Calculated properties

According to HSE06 on r²SCAN geometries, an O vacancy with one H 2.9 Å away (charge 0; as H on metal; the missing O was bonded to 2 In, 1 Ga and 1 Zn; the metals nearest to the vacant site are Ga at 1.6 Å, In at 2.2 Å, In at 2.3 Å, Zn at 2.4 Å and Ga at 3.2 Å) in amorphous In-Ga-Zn oxide (In:Ga:Zn = 3:1:1) (remark: not checked against measurements; a learned potential made the glass; the structure isn't a minimum in HSE06; it may ionize in a larger cell; this form is never the stable one in HSE06) has a standard deviation of the whole ESR pattern from In, Ga and H hyperfine splittings of 102.1 mT, a standard deviation of the whole ESR pattern from In, Ga and H hyperfine splittings (without the nucleus that adds most) of 15.0 mT and a participation ratio of the spin (as a share of a cell of about 170 atoms) of 0.030. At the LAK on r²SCAN geometries level, an O vacancy with one H 2.5 Å away (charge 0; as H on metal; the missing O was bonded to 1 In, 1 Ga and 2 Zn; the metals nearest to the vacant site are Ga at 1.8 Å, Zn at 2.1 Å, In at 2.4 Å, Zn at 2.5 Å and Ga at 3.3 Å) in amorphous In-Ga-Zn oxide (In:Ga:Zn = 1:1:4) (remark: not checked against measurements; a learned potential made the glass; this form is never the stable one in HSE06) shows a standard deviation of the whole ESR pattern from In, Ga and H hyperfine splittings of 72.4 mT, a standard deviation of the whole ESR pattern from In, Ga and H hyperfine splittings (without the nucleus that adds most) of 8.2 mT and a participation ratio of the spin (as a share of a cell of about 160 atoms) of 0.044.